Simulation summary

When an In atom (bonded to 4 O; to 5 O without the defect; 2.57 Å from the defect) at an O vacancy holding two H (charge +2; as one H on metal and a hydroxyl; the missing O was bonded to 4 In; nearest metals In at 2.1 Å, In at 2.2 Å, In at 2.5 Å, In at 2.6 Å and Ga at 3.6 Å) in a-InGaO (In:Ga = 2:1) is calculated with r²SCAN (remark: such values missed their lab check, which had only other elements; a learned potential made the glass; the sign means little, as η is near 1), the C_Q(¹¹⁵In) is -265 MHz and the asymmetry parameter of the nuclear quadrupole interaction is 0.90.
When an In atom (bonded to 5 O; 3.86 Å from the defect) at an O vacancy (charge +2; the missing O was bonded to 4 In; nearest metals In at 2.4 Å, In at 2.5 Å, In at 2.5 Å, In at 2.7 Å and Zn at 3.5 Å) in a-InZnO (In:Zn = 2:1) is calculated with HSE06 on r2SCAN geometries (remark: such values missed their lab check, which had only other elements; a learned potential made the glass), the C_Q(¹¹⁵In) is 425 MHz.
When an In atom (bonded to 6 O at 2.08 to 2.48 Å) in amorphous In-Ga-Zn oxide (In:Ga:Zn = 2:1:3) (defect-free, quenched sample 6) is calculated with r2SCAN with semicore states (remark: such values missed their lab check, which had only other elements; a learned potential made the glass), the C_Q(¹¹⁵In) is -216 MHz.
We ran r²SCAN on an In atom (with a share of the trapped electrons; neighbours O at 2.13, 2.14, 2.15 and 2.33 Å; nearest metal In at 2.74 Å; 4.39 Å from the defect) at interstitial H (charge -1; as a hydroxyl; nearest metals Ga at 2.4 Å, In at 2.6 Å, In at 2.7 Å, In at 2.7 Å and In at 3.2 Å) in amorphous In-Ga-Zn-O (In:Ga:Zn = 10:1:1) (remark: such values missed their lab check, which had only other elements; a learned potential made the glass; metals trap two of the electrons, and in HSE06 such forms are almost never as stable as charge +1; includes a lasting rearrangement of the glass) and found that its C_Q(¹¹⁵In) is -163 MHz and its asymmetry parameter of the nuclear quadrupole interaction is 0.48.
We ran r²SCAN on an In atom (bonded to 5 O; to 6 O without the defect; 2.33 Å from the defect) at an O vacancy (charge 0; the missing O was bonded to 1 In, 1 Ga and 1 Zn; nearest metals Zn at 2.1 Å, In at 2.3 Å, Ga at 2.5 Å, Ga at 2.6 Å and Zn at 3.2 Å) in amorphous In-Ga-Zn-O (In:Ga:Zn = 3:2:1) (remark: such values missed their lab check, which had only other elements; a learned potential made the glass) and found that its C_Q(¹¹⁵In) is 307 MHz and its asymmetry parameter of the nuclear quadrupole interaction is 0.30.
When an In atom (bonded to 6 O; 3.91 Å from the defect) at interstitial H (charge -1; as a hydroxyl; nearest metals Ga at 2.4 Å, Ga at 2.5 Å, Ga at 2.5 Å, In at 2.9 Å and Ga at 3.2 Å) in a-InGaO (In:Ga = 1:2) is calculated with r²SCAN (remark: such values missed their lab check, which had only other elements; a learned potential made the glass; metals trap two of the electrons, and in HSE06 such forms are almost never as stable as charge +1), the C_Q(¹¹⁵In) is -161 MHz and the asymmetry parameter of the nuclear quadrupole interaction is 0.37.
When an In atom (bonded to 4 O; to 6 O without the defect; 2.28 Å from the defect) at an O vacancy holding one H (charge +1; as H on metal; the missing O was bonded to 2 In, 1 Ga and 1 Zn; nearest metals Ga at 1.7 Å, In at 2.2 Å, In at 2.3 Å, Zn at 2.7 Å and Ga at 3.2 Å) in amorphous In-Ga-Zn-O (In:Ga:Zn = 3:1:1) is calculated with LAK on r2SCAN geometries (remark: such values missed their lab check, which had only other elements; a learned potential made the glass; includes a lasting rearrangement of the glass; the sign means little, as η is near 1), the C_Q(¹¹⁵In) is 279 MHz.
When an In atom (bonded to 6 O; 3.33 Å from the defect) at two interstitial H from a split H2 (charge 0; as one H on metal and a hydroxyl; the metals nearest to either H are Zn at 1.6 Å, Ga at 2.4 Å, Zn at 2.5 Å, Ga at 2.6 Å and Zn at 2.7 Å) in underdense amorphous InGaZnO4 of density 5.53 g/cm³ is calculated with HSE06 on r2SCAN geometries (remark: such values missed their lab check, which had only other elements; a learned potential made the glass), the C_Q(¹¹⁵In) is 145 MHz.
We ran HSE06 on r2SCAN geometries on an In atom (bonded to 6 O; 2.87 Å from the defect) at interstitial H (charge +1; as a hydroxyl; nearest metals In at 2.7 Å, Zn at 2.7 Å, Zn at 2.8 Å, In at 2.8 Å and In at 2.9 Å) in amorphous In-Ga-Zn-O (In:Ga:Zn = 4:1:1) (remark: such values missed their lab check, which had only other elements; a learned potential made the glass) and found that its C_Q(¹¹⁵In) is 278 MHz.
When an In atom (bonded to 5 O and 1 H; to 6 O without the defect; 2.10 Å from the defect) at an O vacancy holding two H (charge 0; as two H on metals; the missing O was bonded to 1 In and 3 Zn; nearest metals Zn at 1.9 Å, Zn at 2.0 Å, In at 2.1 Å, Zn at 2.7 Å and Zn at 2.9 Å) in amorphous In-Zn oxide (In:Zn = 1:2) is calculated with r²SCAN (remark: such values missed their lab check, which had only other elements; a learned potential made the glass), the C_Q(¹¹⁵In) is 147 MHz and the asymmetry parameter of the nuclear quadrupole interaction is 0.54.
We ran r²SCAN on an In atom (bonded to 6 O and 1 H; to 6 O without the defect; 2.32 Å from the defect) at interstitial H (charge -1; as H on metal; nearest metals Zn at 1.7 Å, Ga at 2.0 Å, In at 2.2 Å, In at 2.3 Å and Zn at 2.9 Å) in amorphous In-Ga-Zn oxide (In:Ga:Zn = 2:3:1) (remark: such values missed their lab check, which had only other elements; a learned potential made the glass; usually not the lowest form at this charge) and found that its C_Q(¹¹⁵In) is -273 MHz and its asymmetry parameter of the nuclear quadrupole interaction is 0.35.
We ran HSE06 on r2SCAN geometries on an In atom (bonded to 5 O; 3.19 Å from the defect) (the lower in coupling of 2 such) at interstitial H (charge +1; as a hydroxyl; nearest metals In at 2.5 Å, In at 2.6 Å, In at 2.7 Å, In at 2.8 Å and In at 3.2 Å) in amorphous In-Zn oxide (In:Zn = 5:1) (remark: such values missed their lab check, which had only other elements; a learned potential made the glass) and found that its C_Q(¹¹⁵In) is 199 MHz.
We ran LAK on r2SCAN geometries on an In atom (bonded to 6 O; 3.71 Å from the defect) at an O vacancy (charge 0; the missing O was bonded to 3 Ga; nearest metals Ga at 1.4 Å, Ga at 1.6 Å, Ga at 2.8 Å, Ga at 3.2 Å and Ga at 3.4 Å) in a-InGaO (In:Ga = 1:5) (remark: such values missed their lab check, which had only other elements; a learned potential made the glass) and found that its C_Q(¹¹⁵In) is 108 MHz.
When an In atom (with a share of the trapped electrons; neighbours O at 2.04, 2.10, 2.12, 2.24 and 2.37 Å; nearest metal Ga at 3.12 Å; 2.25 Å from the defect) at an O vacancy (charge 0; the missing O was bonded to 2 In and 2 Ga; nearest metals Ga at 1.7 Å, In at 2.3 Å, Ga at 2.4 Å, In at 2.5 Å and Ga at 3.5 Å) in a-InGaO (In:Ga = 3:1) is calculated with r²SCAN (remark: such values missed their lab check, which had only other elements; a learned potential made the glass; the structure isn't a minimum in HSE06; it may ionize in a larger cell), the C_Q(¹¹⁵In) is -293 MHz and the asymmetry parameter of the nuclear quadrupole interaction is 0.34.
We ran HSE06 on r2SCAN geometries on an In atom (bonded to 6 O; 3.69 Å from the defect) at an O vacancy (charge +2; the missing O was bonded to 1 In, 2 Ga and 1 Zn; nearest metals Ga at 1.9 Å, Zn at 2.2 Å, In at 2.3 Å, Ga at 2.4 Å and Ga at 3.5 Å) in amorphous In-Ga-Zn-O (In:Ga:Zn = 1:4:1) (remark: such values missed their lab check, which had only other elements; a learned potential made the glass; includes a lasting rearrangement of the glass; the sign means little, as η is near 1) and found that its C_Q(¹¹⁵In) is 240 MHz.
When an In atom (bonded to 6 O and 1 H; to 6 O without the defect; 2.23 Å from the defect) at interstitial H (charge -1; as H on metal; nearest metals In at 1.7 Å, In at 2.2 Å, In at 2.6 Å, In at 2.8 Å and In at 2.9 Å) in In2O3 with an amorphous structure is calculated with LAK on r2SCAN geometries (remark: such values missed their lab check, which had only other elements; a learned potential made the glass; usually not the lowest form at this charge), the C_Q(¹¹⁵In) is 227 MHz.
We ran r²SCAN on an In atom (neighbours O at 2.15, 2.18, 2.20, 2.23 and 2.27 Å; H at 1.96 Å; nearest metal Zn at 3.01 Å; 1.96 Å from the defect) at an O vacancy holding one H (charge +1; as H on metal; the missing O was bonded to 3 In; nearest metals In at 2.1 Å, In at 2.3 Å, In at 2.5 Å, Zn at 3.4 Å and In at 3.5 Å) in amorphous In-Ga-Zn-O (In:Ga:Zn = 5:1:6) (remark: such values missed their lab check, which had only other elements; a learned potential made the glass) and found that its C_Q(¹¹⁵In) is 140 MHz and its asymmetry parameter of the nuclear quadrupole interaction is 0.18.
When an In atom (bonded to 6 O; 3.57 Å from the defect) at an O vacancy (charge 0; the missing O was bonded to 3 In and 1 Ga; nearest metals Ga at 1.5 Å, In at 2.0 Å, In at 2.4 Å, In at 2.5 Å and Ga at 3.5 Å) in a-InGaO (In:Ga = 1:1) is calculated with LAK on r2SCAN geometries (remark: such values missed their lab check, which had only other elements; a learned potential made the glass), the C_Q(¹¹⁵In) is 185 MHz.